| Formula | Case | Functional | Remark | Result |
|---|---|---|---|---|
| methylated amorphous SiO₂ as a model for SiOCH, with 2.8 Si–CH₃ nm⁻² and 1.4 OH nm⁻² | reaction C3H9Si* + NH3 → C3H11NSi + H* at a full inhibitor layer of (dimethylamino)trimethylsilane (bound by SiMe3(NMe2) + H* → SiC3H9* + C2H7N; 0.7 per nm²), 1.45 nm² supercell | ωB97M-V//r2SCAN+rVV10 | r2SCAN+rVV10 missed its lab check on layers' densities and losses; one patch of a glass that a learned potential made; the slab may have a lower form | activation barrier relative to the adsorbed state 1.42 eV; E_TS − E(separated reactants) 1.06 eV; energy of the adsorbed products relative to the separated reactants 0.21 eV; reaction energy including product desorption, relative to the separated reactants 1.04 eV; energy cost of desorbing the volatile by-product 0.83 eV |
| hydroxylated monoclinic ZrO₂(1̄11) with 4.5 bridging OH nm⁻² | reaction O-H* + RuCp2 → O-Ru(C5H5)* + CpH (RuCp2 = bis(cyclopentadienyl)ruthenium), 1.33 nm² supercell | rev-vdW-DF2//r2SCAN+rVV10 | r2SCAN+rVV10 missed its lab check on barriers | activation barrier relative to the adsorbed state 1.90 eV; E_TS − E(separated reactants) 1.19 eV |
| amorphous MoO₃ with 4.1 OH/nm² (model of the native oxide on Mo) | reaction O-H* + Ru(dmpd)2 → O-Ru(dmpd)* + Hdmpd (Ru(dmpd)2 = bis(2,4-dimethylpentadienyl)ruthenium), 1.46 nm² supercell | r2SCAN+rVV10 | this method missed its lab check on barriers; a structure isn't fully relaxed; from a constrained structure, not a true saddle; includes a surface proton's move; its electronic state is in doubt; one patch of a glass that a learned potential made | activation barrier relative to the adsorbed state 1.60 eV |
| Si₀.₅Ge₀.₅(100) with each Si–Ge dimer capped by OH at Si and H at Ge, alternating sides along the row | etch step (*Ge)2(*GeH)Si(OH) + HF(g) + H2O(g) → (*Ge)2(*GeH)SiF + H2O(g) + H2O(g) (HF replacing OH, with H2O as the proton's relay), 1.22 nm² slab cell, reaction at the Si with starting bonds of 1.66 Å to O and 2.39, 2.39 and 2.46 Å to Ge, of which the 1.66 Å one is cleaved | RPBE//r2SCAN+rVV10 | r2SCAN+rVV10 missed its lab check on barriers; one random arrangement of the alloy; the saddle covers only part of the step | E_a (from the adsorbed state) 0.84 eV; relative TS energy (separated reactants = 0) 0.25 eV; backward barrier from the surface-bound products 0.71 eV; overall barrier height (greatest energy of any state above any preceding one, desorption steps included) 0.84 eV |
| bare Si(100), with buckled dimers (p(2×2)) | etch step NF3(g) → F (on 1 Si) + NF2 (on 1 Si) (NF3 breaking its N-F bond), 1.18 nm² cell | r2SCAN+rVV10 | not checked against measurements | E_a from the adsorbed state 0.13 eV; transition-state energy vs. reactants at infinite separation -0.17 eV; backward reaction barrier 4.58 eV; overall barrier (largest rise from any state to a later one) 0.13 eV |
| AlN(0001), with NH2 on three in four of the top Al atoms and NH3 on the rest | reaction N-H* + MoCp2H2 → N-MoH(C5H5)2* + H2 (MoCp2H2 = bis(cyclopentadienyl)dihydridomolybdenum), 1.00 nm² cell | r2SCAN+rVV10 | this method missed its lab check on barriers; a higher saddle may lie on the way; the polar slab has an unscreened field | activation barrier relative to the adsorbed state 3.68 eV; E_TS − E(separated reactants) 2.98 eV |
| NH₂/NH-terminated amorphous Si₃N₄ (4.3 NH₂/nm², 4.3 NH/nm²) | reaction N-H* + ZrCp(NMe2)3 → N-Zr(NMe2)3* + CpH (ZrCp(NMe2)3 = (cyclopentadienyl)tris(dimethylamido)zirconium), 1.16 nm² supercell | HSE06-D3(BJ)//r2SCAN+rVV10 | r2SCAN+rVV10 missed its lab check on barriers; its edge-sharing tetrahedra may be unusually reactive; one patch of a glass that a learned potential made; the slab has a lower form | activation barrier relative to the adsorbed state 1.55 eV; E_TS − E(separated reactants) 0.33 eV |
| H-terminated Si(001)-(2×1) except at the reaction site | reaction B2H6(g) → BH3* + BH3(g) (dissociative adsorption; one BH3 stays on the C atom) at the two atoms of one dimer (bare Si and bare C), 2.36 nm² surface cell | r2SCAN+rVV10 | this method missed its lab check on barriers; the saddle covers only part of the step | E_a from the adsorbed state 0.10 eV; saddle-point energy relative to the separated reactants -0.14 eV; overall kinetic barrier for reaction and desorption (largest cumulative climb between any state and a later one) 0.60 eV |
| Ru(0001) surface covered by disordered RuO₂ with 3.8 OH/nm² (Ru native-oxide model) | reaction OH* + BuSH → SBu* + H2O (BuSH = butanethiol), 1.57 nm² supercell | RPBE//r2SCAN+rVV10 | r2SCAN+rVV10 missed its lab check on barriers; its electronic state is in doubt; one patch of a glass that a learned potential made | activation barrier relative to the adsorbed state 0.68 eV; E_TS − E(separated reactants) 0.73 eV |
| otherwise H-terminated Al₀.₂₅Ga₀.₇₅N(0001) | reaction NH3(g) + CH3* → NH2* + CH4(g) (exchange with a surface group; the molecule's H atom bonds to the surface group's C atom, and the rest of the molecule stays on the surface) at a surface Ga atom, θ_H = 0.75 ML, neighbouring Ga site occupied by H, cell area 1.04 nm² | ωB97M-V//r2SCAN+rVV10 | not checked against measurements; one random arrangement of the alloy | E_a from the adsorbed state 1.74 eV; saddle-point energy relative to the separated reactants -0.35 eV; backward barrier from the adsorbed products 0.33 eV |
| amorphous Al2O3 with 7.2 OH per nm² | reaction C6H5O* + H* → phenol at a full inhibitor layer of phenol (bound by phenol + OH* → C6H5O* + H2O; 3.6 per nm²), 1.11 nm² cell | r2SCAN+rVV10 | this method missed its lab check on layers' densities and losses; one patch of a glass that a learned potential made; the slab has a lower form | energy barrier 0.54 eV; energy change of reaction, with the products still adsorbed 0.34 eV; reaction energy ΔE, products fully separated 1.21 eV; energy cost of desorbing the volatile by-product 0.87 eV |
| bare tungsten(110) | reaction HfI4 → HfI3* + I*, 1.13 nm² supercell | rev-vdW-DF2//r2SCAN+rVV10 | r2SCAN+rVV10 missed its lab check on barriers | activation barrier relative to the adsorbed state 0.22 eV; E_TS − E(separated reactants) -4.70 eV |
| hydroxylated ZnO (wurtzite) (0001), 5.6 bridging OH/nm^2 | reaction O-H* + SiMe3(NMe2) → O-SiMe3* + HNMe2 (first ligand exchange), 1.08 nm² surface cell | RPBE//r2SCAN+rVV10 | r2SCAN+rVV10 missed its lab check on barriers; a higher saddle may lie on the way; a more strongly bound state lies off this path; the polar slab has an unscreened field | E_a from the adsorbed state 1.02 eV; overall kinetic barrier for reaction and desorption (largest cumulative climb between any state and a later one) 1.43 eV |
| hydroxylated anatase TiO₂(001) with 4.7 terminal OH/nm² | reaction O-H* + InMe3 → O-InMe2* + CH4 (first ligand exchange), 1.28 nm² surface cell | rev-vdW-DF2//r2SCAN+rVV10 | r2SCAN+rVV10 missed its lab check on barriers | E_a from the adsorbed state 0.32 eV; saddle-point energy relative to the separated reactants -0.44 eV |
| amorphous WO₃ slab with a surface OH density of 4.1 per nm², modeling the native oxide on tungsten | reaction O-H* + Ru(acac)2(CO)2 → O-Ru(acac)(CO)2* + Hacac (Ru(acac)2(CO)2 = bis(acetylacetonato)dicarbonylruthenium), 1.46 nm² supercell | HSE06-D3(BJ)//r2SCAN+rVV10 | r2SCAN+rVV10 missed its lab check on barriers; a higher saddle may lie on the way; one patch of a glass that a learned potential made; the saddle covers only part of the step | activation barrier relative to the adsorbed state 0.52 eV; E_TS − E(separated reactants) -0.73 eV |
| amorphous InGaZnO₄ surface with an OH density of 6.9 nm⁻² | reaction O-H* + O-SiH2(NHtBu)* → (O)2SiH2* + tBuNH2 (later ligand exchange; following O-H* + SiH2(NHtBu)2 → O-SiH2(NHtBu)* + tBuNH2; the grafted Si is bonded to one O of the surface), 1.16 nm² surface cell | ωB97M-V//r2SCAN+rVV10 | r2SCAN+rVV10 missed its lab check on barriers; may be largely strain; one patch of a glass that a learned potential made; the saddle covers only part of the step | energy barrier 0.66 eV; backward barrier from the adsorbed products 0.10 eV |